DFT-r2SCAN predicts that LuRu₃B₂ in No. 191 (remark: metallic, and in good metals electrons carry most of the heat) has a Pugh's ratio B/G of 2.14, a compressional wave velocity of 6.06 km s⁻¹, a shear sound velocity of 3.25 km s⁻¹, an average acoustic velocity of 3.63 km s⁻¹, a Debye temperature T_D of 462 K and an amorphous limit of the lattice thermal conductivity of 1.3 W/m-K. DFT-r2SCAN gives Zr₃Ni₂RhGa₃ in No. 189 a nearest-neighbour Ni–Ga distance of 2.56 Å, a nearest-neighbour Rh–Ga distance of 2.57 Å and a nearest-neighbour Zr–Ni distance of 2.73 Å. r2SCAN+rVV10 predicts that RbLi₂TaSe₄ in No. 40 has a zz component of the Rb electric-field-gradient tensor in its principal axis system of -1.90 ×10²¹ V/m², a Rb-site field-gradient asymmetry parameter of 0.99, an unsigned quadrupole coupling constant (QCC) of Rb of 6.12 MHz, a maximum rubidium nuclear quadrupole resonance (NQR) frequency of 3.52 MHz, a zz component of the Ta electric-field-gradient tensor in its principal axis system of -7.35 ×10²¹ V/m² and a Ta-site field-gradient asymmetry parameter of 0.58. r2SCAN+rVV10 gives Tl₅BrCl₅ in No. 12 an average volume per atom of 32.4 Å3/atom. r2SCAN+rVV10 gives C₉H₁₃N₄NdO₉ in No. 2 an E_f of -0.81 eV/atom. DFT-r2SCAN predicts that Cu2MnGeTe2S2 in Fmm2 has an energy separation to the next valence band of the same spin of 0.16 eV. DFT-r2SCAN gives YZr₄Co₅ in No. 123 an E_f of -0.28 eV/atom. DFT-HSE06 gives AgCuBr2 in Cm a computed electronic band gap of 2.40 eV. DFT-r2SCAN predicts that NbCoAs in No. 62 (remark: metallic, and in good metals electrons carry most of the heat) has a Pugh's ratio B/G of 2.20, a compressional wave velocity of 6.16 km s⁻¹, a shear sound velocity of 3.28 km s⁻¹, an average acoustic velocity of 3.66 km s⁻¹, a Debye temperature T_D of 453 K and an amorphous limit of the lattice thermal conductivity of 1.2 W/m-K. DFT-r2SCAN predicts that ScHf4Zr3N8 in R-3m has an occupation n_3d per Sc atom of 1.6, a mean energy of the filled scandium 3d states measured from the Fermi level of -4.10 eV, an occupation n_5d per Hf atom of 2.3, a mean energy of the filled hafnium 5d states measured from the Fermi level of -4.86 eV, an occupation n_4d per Zr atom of 2.5 and a mean energy of the filled zirconium 4d states measured from the Fermi level of -4.18 eV. r2SCAN+rVV10 predicts that C₁₀H₈N₄S in No. 154 has an E(VB) − E(VB−1) of 0.00 eV. DFT-HSE06 predicts that In₆Te₇ in No. 11 has a computed electronic band gap E_g with SOC included of 0.00 eV. DFT-r2SCAN predicts that NiRhCuSb in No. 216 has a plasma frequency ω_p of 6.21 eV, a v_F,rms of 5.92 ×10⁵ m/s and a resistivity–mean free path product (ρλ) of 7.77 ×10⁻¹⁶ Ω m². DFT-HSE06 predicts that SrMnSi in No. 129 has a computed min. direct gap of 0.18 eV. r2SCAN+rVV10 gives TlNp2Br6 in C2/m an average electron effective mass of 7.70 m_e. DFT-r2SCAN predicts that Sc₂TiMnSi₂ in No. 115 has an ε_2 at 0.5 eV excluding the intraband (Drude) term of 36, an ε_2 at 0.75 eV excluding the intraband (Drude) term of 32, an ε_2 at 1 eV excluding the intraband (Drude) term of 25, an ε_2 at 1.25 eV excluding the intraband (Drude) term of 22, an ε_2 at 1.5 eV excluding the intraband (Drude) term of 25 and an ε_2 at 2 eV excluding the intraband (Drude) term of 17. DFT-r2SCAN predicts that Hg₃(AsO₄)Br in No. 198 has a mass per unit volume of 8.79 g cm⁻³. DFT-r2SCAN predicts that La3Pt7Au2 in R-3m has a DOS at E_F of 0.56 per eV per atom. DFT-r2SCAN predicts that Sr₃Ni₄Ir₂As₆ in No. 71 has an E_f of -0.70 eV/atom. DFT-r2SCAN gives V₄W₂Ga₃C₃ in No. 15 a nearest-neighbour V–C distance of 2.01 Å, a nearest-neighbour W–C distance of 2.06 Å and a nearest-neighbour V–Ga distance of 2.69 Å. DFT-r2SCAN predicts that BaCuGaP₂ in No. 12 has an occupation n_5p per Ba atom of 6.0, a normalized first moment of the occupied Ba 5p projected density of states about the VBM of -14.15 eV, an occupation n_3d per Cu atom of 9.7, a normalized first moment of the occupied Cu 3d projected density of states about the VBM of -3.24 eV, an occupation n_4s per Ga atom of 1.1 and a normalized first moment of the occupied Ga 4s projected density of states about the VBM of -8.09 eV. DFT-r2SCAN predicts that the 193Ir nuclear gamma resonance (NGR) spectrum of Sr₃Ir₂Ga₄ in No. 12 has an Ir isomer shift relative to Ir metal of 0.47 mm/s. DFT-r2SCAN gives Y3Zn3Si2 in Cmcm an yttrium 4d density of states at the Fermi energy per eV per yttrium atom of 0.89, a zinc 3d density of states at the Fermi energy per eV per zinc atom of 0.014 and a silicon 3p density of states at the Fermi energy per eV per silicon atom of 0.12. r2SCAN+rVV10 predicts that BaLaNi₂Sb₂ in No. 164 has a zz component of the Sb electric-field-gradient tensor in its principal axis system of -7.20 ×10²¹ V/m², a Sb-site field-gradient asymmetry parameter of 0.00, an unsigned quadrupole coupling constant (QCC) of Sb of 94.5 MHz and a maximum antimony nuclear quadrupole resonance (NQR) frequency of 28.4 MHz.